Computed values

compound  system  functional  remark  Zn 1s binding energy shift in the initial-state approximation, relative to the Zn mean in the pristine film [eV]  defect-induced initial-state shift in the Zn 1s binding energy of the same atom [eV]
amorphous oxide of Ga and Zn in the atomic ratio 1:2  Zn atom (bonded to 4 O; 3.83 Å from the defect) at an O vacancy holding one H (charge +1; as H on metal; the missing O was bonded to 3 Ga; nearest metals Ga at 1.8 Å, Ga at 1.9 Å, Ga at 2.5 Å, Zn at 3.4 Å and Zn at 3.6 Å)  r2SCAN  not checked against measurements; a learned potential made the glass; includes a lasting rearrangement of the glass; without the cell's charged background, about 0.2 eV higher per unit of positive charge; with the core hole its sign may differ  0.08  -0.10
amorphous oxide of Ga and Zn in the atomic ratio 2:1  Zn atom (bonded to 5 O; 3.91 Å from the defect) at interstitial H (charge -1; as H on metal; nearest metals Ga at 1.6 Å, Ga at 2.5 Å, Ga at 2.9 Å, Ga at 3.0 Å and Ga at 3.2 Å)  r2SCAN  not checked against measurements; a learned potential made the glass; usually not the lowest form at this charge; without the cell's charged background, about 0.2 eV higher per unit of positive charge; with the core hole its sign may differ  -0.60  0.07
amorphous In-Zn oxide (In:Zn = 1:1)  Zn atom (neighbours O at 1.97, 2.04 and 2.04 Å; H at 1.58 Å; nearest metal Zn at 2.76 Å; 1.58 Å from the defect) at an O vacancy holding one H (charge -1; as H on metal; the missing O was bonded to 1 In and 2 Zn; nearest metals Zn at 1.8 Å, In at 2.4 Å, Zn at 2.4 Å, In at 3.4 Å and Zn at 3.7 Å)  r2SCAN  not checked against measurements; a learned potential made the glass; it may ionize in a larger cell; metals trap two of the electrons, and in HSE06 such forms are almost never as stable as charge +1; without the cell's charged background, about 0.2 eV higher per unit of positive charge; with the core hole its sign may differ  0.67  0.91
amorphous oxide of In and Zn in the atomic ratio 1:3  Zn atom (neighbours O at 1.93, 1.99 and 1.99 Å; H at 1.66 Å; nearest metal Zn at 2.82 Å; 1.66 Å from the defect) at an O vacancy holding one H (charge -1; as H on metal; the missing O was bonded to 1 In and 3 Zn; nearest metals In at 1.5 Å, Zn at 1.8 Å, Zn at 1.9 Å, Zn at 2.2 Å and In at 3.3 Å)  r2SCAN  not checked against measurements; a learned potential made the glass; it may ionize in a larger cell; metals trap two of the electrons, and in HSE06 such forms are almost never as stable as charge +1; without the cell's charged background, about 0.2 eV higher per unit of positive charge; with the core hole its sign may differ  0.52  0.42